Simulation summary

r2SCAN, with faces that a learned potential relaxed and DFT didn't run on RbB3O5 (space group P2_12_12_1) finished: nanoparticle formation energy ΔE_f at a size of 5 nm, using slab models relaxed only with a machine-learned interatomic potential = -2.513 eV/atom
r2SCAN, with faces that a learned potential relaxed and DFT didn't run on Ba3SeO6 (space group R-3) finished: nanoparticle formation energy ΔE_f at a size of 5 nm, using slab models relaxed only with a machine-learned interatomic potential = -2.137 eV/atom
r2SCAN, with faces that a learned potential relaxed and DFT didn't run on Ti3Al7 (space group I4_1/amd) finished: nanoparticle formation energy ΔE_f at a size of 5 nm, using slab models relaxed only with a machine-learned interatomic potential = -0.245 eV/atom
r2SCAN+rVV10, with faces that a learned potential relaxed and DFT didn't run on Ba3Y2O6 (space group I4/mmm) finished: nanoparticle formation energy ΔE_f at a size of 5 nm, using slab models relaxed only with a machine-learned interatomic potential = -3.172 eV/atom
r2SCAN, with faces that a learned potential relaxed and DFT didn't run on orthorhombic CaTiO3 (space group Pnma) finished: nanoparticle formation energy ΔE_f at a size of 5 nm, using slab models relaxed only with a machine-learned interatomic potential = -3.345 eV/atom
r2SCAN, with faces that a learned potential relaxed and DFT didn't run on monoclinic Cr3Te4 finished: nanoparticle formation energy ΔE_f at a size of 5 nm, using slab models relaxed only with a machine-learned interatomic potential = -0.346 eV/atom
r2SCAN, with faces that a learned potential relaxed and DFT didn't run on Bi2O2Te (space group I4/mmm) finished: nanoparticle formation energy ΔE_f at a size of 5 nm, using slab models relaxed only with a machine-learned interatomic potential = -0.862 eV/atom
r2SCAN+rVV10, with faces that a learned potential relaxed and DFT didn't run on Zn3Al2Se6 (space group R3) finished: nanoparticle formation energy ΔE_f at a size of 5 nm, using slab models relaxed only with a machine-learned interatomic potential = -0.775 eV/atom
r2SCAN+rVV10, with faces that a learned potential relaxed and DFT didn't run on spinel CdRh2O4 finished: nanoparticle formation energy ΔE_f at a size of 5 nm, using slab models relaxed only with a machine-learned interatomic potential = -0.888 eV/atom
r2SCAN, with faces that a learned potential relaxed and DFT didn't run on TiP (space group P63/mmc) finished: nanoparticle formation energy ΔE_f at a size of 5 nm, using slab models relaxed only with a machine-learned interatomic potential = -1.091 eV/atom
r2SCAN+rVV10, with faces that a learned potential relaxed and DFT didn't run on wurtz-stannite Ag2CdGeS4 finished: nanoparticle formation energy ΔE_f at a size of 5 nm, using slab models relaxed only with a machine-learned interatomic potential = -0.341 eV/atom